Calculated properties

diamond cubic Si [Fd-3m], Zn on Si's site next to interstitial Cu, charge +1, spin 1, about C3v symmetry, nucleus: Si with 1 Zn at 2.27 Å and 3 Si at 2.33 Å, 4.11 Å from the atom with the most spin by hybrid DFT (HSE06) (remark: the ground state is unsure; probably depends on the cell's size) → net unpaired spin inside the atomic Voronoi polyhedron 0.010 electrons, atomic s spin population ρ_s (PAW sphere) -0.001 electrons, spin-up minus spin-down p occupation in the atom's PAW sphere 0.002 electrons, d-projected spin magnetization within the atom's PAW sphere 0.003 electrons